formula; symmetry; system; functional; remark; result; observed
Al2 As3 In2 P1; R3m, #160; neutral Al vacancy (next to 1 As and 3 P), 32-atom simulation cell, with respect to the elemental phases; SevenNet-l3i5 (machine-learned potential); -; formation energy 2.78 eV; -
cubic perovskite BaTiO3; -; -; DFT (LDA); -; "a 3.945 Å; crystallographic density Dx 6.305 g/cm^3; mean nearest-neighbor separation 2.136 Å; mean Ba–neighbor distance (12 nearest neighbors) 2.790 Å"; a = 4.009 Å (cubic perovskite, above the Curie point), density = 6 g/cm³ (cubic perovskite)
Nb3Mo5N8; Pmm2; neutral Mo vacancy (site 4 of 4), 32-atom cell; DFT-PBE; -; "average displacement of first-nearest-neighbor atoms away from the defect site 0.049 Å; displacement d_max of the most displaced host atom 0.185 Å"; -
Co1 Cr1 Cu1; Imm2, #44; -; MACE-MPA-0 (machine-learned potential); doubtful: it relaxed to a cell whose proportions differ from the given one's by over 8%; bulk modulus K 152 GPa; -
Ge1 Si3; P3m1, #156; Ga-on-Ge substitution (next to 1 Ge and 3 Si), on 1 of 9 sublattice sites; DFT (LDA); doubtful: it includes the strain energy of another functional's geometry; substitution energy 0.26 eV; -
(010)-oriented C1 Ge1 Si6 surface; Cm, #8; 5.6-Å-thick slab; DFT-PBEsol; -; calculated energy gap 0.00 eV; -
Se2 Ti1; -; neutral Se vacancy in a sheet, 36-atom simulation cell; DFT-PBE; -; calculated energy gap between occupied and unoccupied states 0.000 eV; -
Al1 As1 Ga1 P1; R3m, #160; neutral P interstitial, 28-atom simulation cell; revTPSS; -; "calculated width of the largest electronic gap close to EF 0.354 eV; calculated energy gap between occupied and unoccupied states 0.000 eV"; -
(100)-oriented Ga1 P1 Ru2 surface; P21, #4; 9.5-Å-thick slab; DFT-PBE; -; electron work function 4.53 eV; -
Hf1 S2 Se2 Sn1; P2/m, #10; 2D slab, 2-layer stack; hybrid DFT (HSE06); -; electron affinity χ 6.21 eV; -
N1 Nb1 Ta1; P3m1, #156; -; SCAN; -; DOS within ~0.4 eV of EF 0.416 states/eV per atom; -
TiVS4; P-3m1; under -2.4% of biaxial strain in the (0001) plane; DFT (LDA); -; DOS within ~0.4 eV of EF 0.465 states/eV per atom; -